Computed values

stibnite (diantimony trisulfide), $\mathrm{In_{Sb}}$ defect (5-fold site), 1 out of 16 by vdW-DF-cx (remark: doubtful: it includes the strain energy of another functional's geometry) => substitution energy -0.27 eV
RuRhNiAl$_3$ [#99], $\mathrm{Cd_{Al}}$ defect (next to 6 Al, 4 Ni and 4 Ru), 1 out of 12 by r²SCAN+rVV10 => substitution energy 2.39 eV
Ta$_3$CN$_2$ [#187], $\mathrm{S_{N}}$ defect (site 1 of 2), 1 out of 16 by DFT-PBEsol => substitution energy 1.63 eV
Cu3AsSe4 [I-42m], Cl substituting for Se, 1 in 16 by DFT-PBEsol => substitution energy -0.63 eV
Tl3PO4 [P63], Sn substituting for P, 1 in 4 by r²SCAN+SOC (remark: doubtful: it includes the strain energy of another functional's geometry) => substitution energy 6.16 eV
Rh$_2$ZnGe [#123], $\mathrm{Co_{Rh}}$ defect, 1 out of 16 by DFT (r2SCAN) => substitution energy 1.25 eV
Mg$_5$IrPd$_4$ [#123], $\mathrm{Pt_{Ir}}$ defect, 1 out of 4 by DFT (r2SCAN) => substitution energy -1.19 eV
Cu3SbSe4 [I-42m], Sc substituting for Sb, 1 in 4 by DFT (LDA) (remark: doubtful: it includes the strain energy of another functional's geometry) => substitution energy -3.08 eV
alpha-NbPd$_3$, $\mathrm{In_{Nb}}$ defect, 1 out of 9 by SevenNet-0 (machine-learned potential) => substitution energy -0.25 eV
Ca$_4$IrO$_6$ [#167], $\mathrm{In_{Ir}}$ defect, 1 out of 4 by PET-OMat-S+D3(BJ) (machine-learned potential) => substitution energy -1.26 eV
chalcopyrite silver aluminium diselenide, $\mathrm{Ti_{Al}}$ defect, 1 out of 10 by DFT-PBEsol => substitution energy 0.33 eV
Pt$_2$Cu$_5$Ge [#55], $\mathrm{Ag_{Pt}}$ defect, 1 out of 8 by PET-OMAD-S (machine-learned potential) => substitution energy 1.15 eV